orthorhombic intermetallic CaMnAl4 (Pmma) | r2SCAN+SOC | Mn orbital magnetic moment (spin quantization axis along b) 0.021 μ_B | orbital moment per Mn atom (M ∥ a) 0.020 μ_B
CrFeNi2 (I4/mmm) | r2SCAN+SOC | Cr orbital moment for magnetization along the c axis -0.007 μ_B | Fe orbital moment for magnetization along the c axis 0.054 μ_B | orbital moment per Cr atom (M ∥ a) -0.001 μ_B | orbital moment per Fe atom (M ∥ a) 0.048 μ_B
orthorhombic intermetallic ScCo (Cmcm) | r2SCAN+SOC | Sc orbital moment for magnetization along [1 −0.09 0] -0.003 μ_B | Co orbital moment for magnetization along [1 −0.09 0] 0.051 μ_B
TiNi4Pt (P6/mmm) | r2SCAN+SOC | Ni orbital moment for magnetization along the c axis 0.032 μ_B | orbital moment per Ni atom (M ∥ a) 0.033 μ_B
monoclinic intermetallic Fe2RhAl4 (P2/m) | r2SCAN+SOC | Fe orbital moment for magnetization along [−0.72 0 1] 0.052 μ_B | Fe orbital magnetic moment (spin quantization axis along b) 0.052 μ_B
orthorhombic intermetallic Ti5MnPt6 (Immm) | r2SCAN+SOC | Mn orbital moment for magnetization along the c axis 0.024 μ_B | Mn orbital magnetic moment (spin quantization axis along b) 0.024 μ_B
hexagonal chromium rhodium nitride (Cr2RhN) (P-6m2) | r2SCAN+SOC | Cr orbital magnetic moment (spin quantization axis along [120]) -0.008 μ_B
trigonal cesium chromium tin chloride (CsCrSnCl6) (P312) | r2SCAN+SOC | Cr orbital moment for magnetization along the c axis -0.017 μ_B | orbital moment per Cr atom (M ∥ a) -0.018 μ_B
orthorhombic vanadium iron germanide (V12FeGe3) (Pmmm) | r2SCAN+SOC | Fe orbital magnetic moment (spin quantization axis along b) 0.031 μ_B | orbital moment per Fe atom (M ∥ a) 0.032 μ_B
hexagonal intermetallic Ta2Fe3Co (P6_3/mmc) | r2SCAN+SOC | Ta orbital moment for magnetization along the c axis 0.007 μ_B
trigonal LaCrTeO6 (P-31c) | r2SCAN+SOC | Cr orbital moment for magnetization along [−0.12 −0.16 1] -0.025 μ_B | Cr orbital moment for magnetization along [1 −0.01 0.01] -0.025 μ_B
tetragonal lanthanum chromium rhodium arsenide (La2CrRh3As4) (P-4m2) | r2SCAN+SOC | La orbital moment for magnetization along the c axis -0.006 μ_B | Cr orbital moment for magnetization along the c axis -0.011 μ_B | orbital moment per Cr atom (M ∥ a) 0.002 μ_B